With r2SCAN, we obtain for a substitutional sulfur impurity at the oxygen site (SO) in cubic La2CaO4 (Fd-3m) (1 in 32) a calculated widest DOS gap near the Fermi level E_F of 3.778 eV and a calculated energy gap between occupied and unoccupied states of 3.778 eV. Calculations on cubic vanadium metal (Im-3m) with PBEsol yield an electronic density of states near the Fermi level (within about 0.4 eV) of 1.601 states/eV per atom. Calculations on a sheet of Sb3AsS6 with PBEsol yield a calculated widest DOS gap near the Fermi level E_F of 0.913 eV and a calculated energy gap between occupied and unoccupied states of 0.913 eV. Calculations on a neutral tellurium vacancy defect (VTe) (site 1 of 3) in monoclinic Hf5Se7Te3 (Cm) (30-atom cell, from the pure elements) with rVV10 yield an energy of formation of 2.75 eV. With PBEsol, we obtain for Cd3Hg2STe4 (R3m) an atomic volume of 32.3 Å³ per atom. With DD-r2SCANH, we obtain for a substitutional bismuth impurity at the selenium site (BiSe) (site 3 of 4) in trigonal In8Te3Se4S (P3m1) (1 in 12) a calculated energy gap between occupied and unoccupied states of 0.275 eV and a maximum local spin moment of 0.204 μ_B. With LAK, we obtain for AlBiV2O8 (P-1) (remark: doubtful) a reciprocal of the direction-averaged inverse hole effective mass of 1.543 mₑ. With r2SCAN, we obtain for a (11-20) slab of trigonal TcCs2F6 (P-3m1) (12.4 Å film) (remark: doubtful: the average over energy may be far from the value at the Fermi level itself, and can even change the other way) an electronic density of states near the Fermi level (within about 0.2 eV) of 1.825 states/eV per atom. With r2SCAN, we obtain for a (110) slab of tetragonal Ir8Ti (I4/mmm) (5.7 Å film) a specific surface energy of 2.91 J/m². Calculations on a substitutional niobium impurity at the tungsten site (Nb_{W}) in tetragonal Cr2WV (P4/mmm) (1 in 8) with PBEsol yield a substitution energy of 0.27 eV. Calculations on a (110) slab of tetragonal Ru4Nb3Ta (P4/mmm) (4.3 Å film) with PBEsol yield an electronic density of states near the Fermi level (within about 0.2 eV) of 0.970 states/eV per atom. Calculations on hexagonal V3Ag2S6Te (P-62m) with r2SCAN yield an electronic density of states near the Fermi level (within about 0.4 eV) of 0.426 states/eV per atom. Calculations on a neutral germanium vacancy defect (VGe) (site 5 of 12) in monoclinic SnGe6Si (Cm) (32-atom cell) with r2SCAN yield a mean outward NN displacement Δr around the defect of -0.233 Å and a maximum atomic displacement in the host lattice of 0.668 Å. With r2SCAN, we obtain for a substitutional zirconium impurity at the hafnium site (ZrHf) (8-fold site) in hexagonal In3Hf5 (P6_3/mcm) (1 in 20) an electronic density of states near the Fermi level (within about 0.4 eV) of 0.766 states/eV per atom. Calculations on rhombohedral Bi2InSe4 (R-3m) with rVV10 yield an electronic density of states near the Fermi level (within about 0.2 eV) of 0.617 states/eV per atom. Calculations on orthorhombic TaAgSeS2 (Cmcm) with PET-OMAD-S (machine-learned potential) yield a formation enthalpy of -0.65 eV atom⁻¹. Calculations on trigonal AgCo (P-3m1) with r2SCAN yield an electronic density of states near the Fermi level (within about 0.4 eV) of 0.605 states/eV per atom, a DOS spin polarization near E_F of -56.77 % and a maximum local spin moment of 2.069 μ_B. With HISS, we obtain for hexagonal Fe2BaH6 (P6/mmm) a calculated E_g of 0.00 eV. Calculations on the (100) surface of CoGe (Pnma) (5.4 Å film) with PBEsol+SOC yield a net magnetic moment μ of 0.56 μB per atom. Calculations on cubic GaCoTaLi (F-43m) with PBEsol yield a single-crystal elastic constant C44 of 129.9 GPa, a VRH Poisson's ratio of 0.248, a longitudinal sound velocity v_l (polycrystalline) of 5.417 km/s, a transverse sound velocity v_t of the polycrystalline aggregate of 3.136 km/s and a Debye temperature derived from elastic moduli of 446.4 K. With r2SCAN+SOC, we obtain for hexagonal InPdLa (P-62m) an electronic density of states near the Fermi level (within about 0.2 eV) of 0.770 states/eV per atom. With r2SCAN, we obtain for a (111) film of CeO2 (about 9 Å thick, with Se for the outermost O) a calculated direct gap E_g,dir of 0.681 eV. Calculations on a substitutional indium impurity at the cadmium site (InCd) in chalcopyrite cadmium tin diarsenide (1 in 8) with r2SCAN yield a calculated energy gap between occupied and unoccupied states of 0.000 eV. Calculations on a (010) slab of orthorhombic CdMgO2 (Pmmn) (9.0 Å film) with MACE-MPA-0 (machine-learned potential) yield a specific surface energy of 0.56 J/m². With TM, we obtain for a substitutional scandium impurity at the tantalum site (ScTa) in orthorhombic IrTaSi (Pnma) (1 in 8) (remark: doubtful: it includes the strain energy of another functional's geometry) a substitution energy of -0.70 eV. With r2SCAN, we obtain for a neutral Te vacancy (site 2 of 6) in Ge3BiGaTe6 (Cm) (33-atom cell, from the pure elements) (remark: doubtful: it includes the strain energy of another functional's geometry) an energy of formation of 1.04 eV. With r2SCAN, we obtain for Au substituting for Pt in Zr4PtGa3 (Pmm2) (1 in 4) an electronic density of states near the Fermi level (within about 0.4 eV) of 0.639 states/eV per atom. Calculations on a substitutional molybdenum impurity at the magnesium site (MoMg) in ringwoodite (dimagnesium silicate) (1 in 16) with HISS yield a calculated energy gap between occupied and unoccupied states of 3.906 eV, a total spin moment m_s of the cell of 2 μ_B and a maximum local spin moment of 1.348 μ_B. Calculations on Mn4Fe2PtNi3 (P4mm) with WC yield an electronic density of states near the Fermi level (within about 0.2 eV) of 1.126 states/eV per atom, a DOS spin polarization near E_F of 38.96 % and a maximum local spin moment of 3.277 μ_B. With HSE06, we obtain for a (010) slab of orthorhombic HgCd4S4Se (Imm2) (8.3 Å film) an ionisation energy of 6.12 eV. With PET-OMAD-S (machine-learned potential), we obtain for rhombohedral GaPdRu2Sc4 (R-3m) a bulk elastic modulus of 123 GPa. Calculations on a substitutional iron impurity at the cobalt site (FeCo) (site 2 of 3) in orthorhombic Co5La2B4 (Fmmm) (1 in 15) with HSE06 yield a substitution energy of 0.49 eV.